{"formula": "BaSrH3Br", "sg": "C2/m", "xc": "RPA@r2SCAN", "mixing enthalpy with respect to P-3m1 Ba2H3Br and P-3m1 Sr2H3Br [meV/atom]": 2.955}